First-principles data

Within HSE12s, MoVTi2C4(11-20) surface (R3m, #160) (6.0 Å film) (remark: doubtful: it includes the strain energy of another functional's geometry) is found to have an E_surf of 3.30 J m⁻².
AuO(001) surface (C2/c, #15) (7.7 Å film) was studied in DFT (LDA) (remark: doubtful: it includes the strain energy of another functional's geometry), where its E_surf equals 1.31 J m⁻².
Within MS1, Al6RuSi2(10-10) surface (P-62m, #189) (5.8 Å film) (remark: doubtful: it includes the strain energy of another functional's geometry) is found to have an E_surf of 0.94 J m⁻².
Within DFT (r2SCAN), chalcopyrite-ordered Ga2AsSb(110) surface (6.3 Å film) is found to have an E_surf of 0.66 J m⁻².
Within PBEsol+SOC, the (100) surface of LaRuFeP2 (I-4m2) (3.9 Å film) (remark: doubtful: it includes the strain energy of another functional's geometry) is found to have an E_surf of 1.76 J m⁻².
Mo4Nb(010) surface (Fmmm, #69) (4.5 Å film) was studied in r2SCAN+SOC (remark: doubtful: it includes the strain energy of another functional's geometry), where its E_surf equals 2.78 J m⁻².
Within DFT (r2SCAN), η-Sn4Au(010) surface (Ccce, #68) (11.8 Å film) is found to have an E_surf of 0.42 J m⁻².
Within DFT-PBEsol, LiSeAsS(010) surface (Cm, #8) (7.9 Å film) is found to have an E_surf of 0.25 J m⁻².
Within DFT-PBEsol, the (100) surface of RhPt8Pd2 (C2/m) (20.3 Å film) is found to have an E_surf of 2.16 J m⁻².
Within DFT (r2SCAN), Al4Cu3Ir4Mo(100) surface (C2, #5) (4.1 Å film) is found to have an E_surf of 2.38 J m⁻².
Within DFT (LDA), Ga4InP4As(010) surface (Cm, #8) (7.9 Å film) (remark: doubtful: it includes the strain energy of another functional's geometry) is found to have an E_surf of 0.86 J m⁻².
The (001) surface of BaIrGe (P213) (10.1 Å film) was studied in r2SCAN+D3(BJ)-ATM, where its E_surf equals 0.96 J m⁻².
NbY4N5(110) surface (I4, #79) (10.6 Å film) was studied in PET-OMat-S (machine-learned potential), where its E_surf equals 1.39 J m⁻².
Sn2AgMgSr(100) surface (I-4m2, #119) (13.8 Å film) was studied in DFT (r2SCAN), where its E_surf equals 0.82 J m⁻².
GaZnNO(010) surface (Pmc21, #26) (16.7 Å film) was studied in SevenNet-0 (machine-learned potential), where its E_surf equals 1.16 J m⁻².
Within HSEsol, Ga3RhSc4(110) surface (P4/mmm, #123) (9.3 Å film) (remark: doubtful: it includes the strain energy of another functional's geometry) is found to have an E_surf of 1.48 J m⁻².
The (101) facet of powellite (calcium molybdate) (14.2 Å film) was studied in vdW-DF2 (remark: doubtful: it includes the strain energy of another functional's geometry), where its E_surf equals 0.69 J m⁻².
GaIn2NSb2(11-20) surface (P3m1, #156) (6.2 Å film) was studied in DFT (r2SCAN), where its E_surf equals 0.32 J m⁻².
Within DFT (LDA), Al8Ir2V(001) surface (Immm, #71) (11.1 Å film) (remark: doubtful: it includes the strain energy of another functional's geometry) is found to have an E_surf of 2.34 J m⁻².
AgPd4(001) surface (Immm, #71) (13.8 Å film) was studied in MACE-MPA-0 (machine-learned potential), where its E_surf equals 1.55 J m⁻².
Within r2SCAN+SOC, Ag5Pd(010) surface (Cmmm, #65) (12.0 Å film) is found to have an E_surf of 1.02 J m⁻².
Within PET-OMat-S (machine-learned potential), In2CuLa(100) surface (Cmcm, #63) (9.0 Å film) is found to have an E_surf of 0.84 J m⁻².
IrCr(110) surface (P4/mmm, #123) (16.8 Å film) was studied in PET-OMat-S (machine-learned potential), where its E_surf equals 2.92 J m⁻².
Within SevenNet-0 (machine-learned potential), Ni3PtFe3Mn(110) surface (P4mm, #99) (9.2 Å film) is found to have an E_surf of 1.55 J m⁻².